Formula  Symmetry  System  Functional  Remark  Result
Ni-Cu compound NiCu4  C2/m, no. 12  -  EAM (force field)  without LO-TO splitting  top optical phonon 252 cm-1
CdHg2SeTe2  P3m1  (11-20) surface, 4.6 Å film  r²SCAN+rVV10  doubtful: it includes the strain energy of another functional's geometry  surface energy 0.25 J/m2
Bi4Sb2Te9  C2/m, no. 12  two-dimensional crystal, 1 layer  PET-MAD-S 1.6+D3(BJ) (machine-learned potential)  -  cleavage energy 0.33 J/m2
iron nickel iodide FeNiI4  P21/m, no. 11  two-dimensional crystal, 1 layer  r²SCAN  -  electron affinity 4.98 eV
Sn2GeSTe2  P3m1, no. 156  -  GGA-PBEsol  -  lowest optical phonon at the zone centre (negative if imaginary) 55.20 cm⁻¹
ordered In0.5Ga0.5P(11-20)  P3m1, no. 156  8.1 Å film  GGA-PBEsol  -  ionization energy 5.45 eV
GaTeCl  Pnnm, no. 58  two-dimensional crystal, 1 layer  PBE+D3(BJ)  -  mean electron mass 0.31 m_e
ordered In0.75Ga0.25Se  P1, no. 1  -  PBE+D3(BJ)  -  energy of formation -0.48 eV/atom